Crystal	Space group	Functional	Result
Al6ScY2Zn6	Fmmm	DFT-PBEsol	volume 17.5 Å³/atom
VRuCo2	P4/mmm	PET-OMat-S (machine-learned potential)	shear modulus (Hill average) 136.7 GPa; Young's modulus (Hill average) 343.7 GPa; elastic constant C11 344.0 GPa; elastic constant C12 198.4 GPa; elastic constant C13 168.0 GPa; elastic constant C33 363.3 GPa